First-principles data

Calculations on Cu2MoO5 [C2/c] with r2SCAN yield a density of 5.12 g cm⁻³, a decomposition energy ΔE_d (compound minus competing phases) of 105 meV/atom and an E_coh per atom of 4.78 eV per atom. With r2SCAN, we obtain for Co13Pt3 [Pmm2] a magnetic moment of 1.58 μB per atom. Calculations on TiMo6Te6 [C2/m] with r2SCAN+rVV10 yield a density of 7.11 g cm⁻³, a decomposition energy ΔE_d (compound minus competing phases) of 21 meV/atom, an E_coh per atom of 4.63 eV per atom and a Fermi-level density of states of 0.13 per eV per atom. Calculations on PbMnZrO5 [R3] with r2SCAN+U+rVV10 yield a volume per atom of 12.2 A^3/atom. With r2SCAN, we obtain for CuNiPd3Se4 [P2_1] a magnetic moment of 0.00 μB per atom. Calculations on Ni4Pd11ZnSe2 [Pmmm] with r2SCAN (remark: the magnetic order is undecided) yield a largest local moment of 1.04 μB, a saturation magnetic polarisation J_s of 0.00 T, an absolute DOS spin polarization at E_F of 0.00 % and an energy change from FM to the most stable non-FM ordering of -1 meV per magnetic atom. With PBEsol+DMFT at 600 K, paramagnetic, we obtain for Cu3MgRh2O6 [C2/m] (double counting: following, bands: pbesol, kelvin: 600) a DMFT gap in the paramagnetic phase of 0.0 eV, a DMFT mass enhancement of 1.01, a coefficient of the T-linear electronic heat capacity per formula unit in DMFT of 20.8 mJ/(mol K²), a maximum persistent local moment μ_loc (one Cartesian component, paramagnetic DMFT) of 0.00 μB and a highest DMFT-calculated instantaneous local moment along the quantization axis of 1.05 μB. With r2SCAN, we obtain for Cd3Cr9S16 [P-4m2] a calculated minimum direct energy gap of 0.39 eV.